{"compound": "Sc5Sb4Se", "space_group": "I4/m", "method": "GGA-PBEsol", "V/N [Å3/atom]": 23.5}
{"compound": "IrLaPSi", "space_group": "#129", "system": "copper incorporated on the iridium sublattice, 1/8 substitution", "method": "MS1", "remark": "doubtful: it includes the strain energy of another functional's geometry", "energy of substitution [eV]": 1.81}
{"compound": "ordered ZrW₀.₅Mo₁.₅", "space_group": "#166", "system": "neutral tungsten antisite on the zirconium site, 24 atoms per supercell", "method": "vdW-DF3-opt1", "average DOS within approximately ±0.4 eV of the Fermi level [states/eV per atom]": 0.660}
{"compound": "intermetallic Ti₂Ta₂Ru₃Cu", "space_group": "#160", "method": "HISS", "average DOS within approximately ±0.4 eV of the Fermi level [states/eV per atom]": 0.292}
{"compound": "intermetallic MnAl(101) surface", "space_group": "#123", "system": "d_slab = 8.5 Å", "method": "PBEsol+DMFT", "largest paramagnetic-state d-shell local moment at long times [Bohr magnetons]": 2.826, "max. d-shell μ_inst [Bohr magnetons]": 3.154}
{"compound": "SnZnO₂ (tin zinc oxide)", "space_group": "#2", "system": "neutral tin monovacancy (4-fold site), 32-atom cell, chemical potentials of the pure elements", "method": "BEEF-vdW", "remark": "doubtful: it includes the strain energy of another functional's geometry", "energy of formation [eV]": 1.89}
{"compound": "CdInGaGeN4", "space_group": "I-4", "method": "GGA-PBEsol", "m_e* [m₀]": 0.08}
{"compound": "Cl₂Fr₄O", "space_group": "#139", "method": "HSE06", "computed maximum bandgap in the neighbourhood of the Fermi energy [eV]": 1.255, "computed energy separation between the highest filled and lowest empty states [eV]": 1.255}
{"compound": "intermetallic PdNiAuIn₂", "space_group": "#156", "method": "MACE-MPA-0 (machine-learned potential)", "Voigt–Reuss–Hill shear modulus [GPa]": 34.89, "isotropic Young's modulus in the Voigt–Reuss–Hill (VRH) scheme [GPa]": 93.79, "elastic tensor component C11 [GPa]": 143.1, "elastic tensor component C12 [GPa]": 87.39, "elastic tensor component C13 [GPa]": 61.24, "elastic tensor component C33 [GPa]": 199.8}
{"compound": "ordered Ca₃Sn₀.₅Si₀.₅O", "space_group": "#139", "method": "GGA-PBEsol", "V/N [Å3/atom]": 21.1}
{"compound": "stannite Cu2HgGeS4", "space_group": "I-42m", "lab value": "Cu2HgGeS4 (high-temperature orthorhombic, Pmn21): band gap 1.6 eV", "method": "HSE06", "computed maximum bandgap in the neighbourhood of the Fermi energy [eV]": 1.087, "computed energy separation between the highest filled and lowest empty states [eV]": 1.087}
{"compound": "PdSnS (palladium tin sulfide)", "space_group": "#29", "system": "(010) surface, d_slab = 6.1 Å", "method": "SCAN+rVV10", "surface energy per unit area [J/m²]": 1.20}